Computed values

Compound & Symmetry & System & Theory & Result \\
\hline
PbGe & P6₃mc, no. 186 & +0.75% biaxial strain in the (11-20) plane & DFT (PBEsol) & density of states within about 0.2 eV of the Fermi level 0.181 states/eV per atom; mean Fermi velocity 4.831 10⁵ m/s; energy relative to the unstrained cell 0.894 meV/atom; mean in-plane stress, positive in tension 0.610 GPa \\
NbVSr₂O₆ & P4/mmm, no. 123 & -2.25% biaxial strain in the (001) plane & PBE+U & density of states within about 0.2 eV of the Fermi level 0.263 states/eV per atom; spin polarisation near the Fermi level 97.07 %; largest spin moment on one atom 1.726 μB \\
Sn₈AuNi & C222, no. 21 & +3% biaxial strain in the (001) plane, other dimensions held & DFT (PBEsol) & density of states within about 0.2 eV of the Fermi level 0.447 states/eV per atom; mean in-plane stress, positive in tension 3.737 GPa \\
TaCuAl2 & I4/mmm & - & DFT (PBEsol) & density of states within about 0.2 eV of the Fermi level 1.194 states/eV per atom; mean Fermi velocity 2.553 10⁵ m/s \\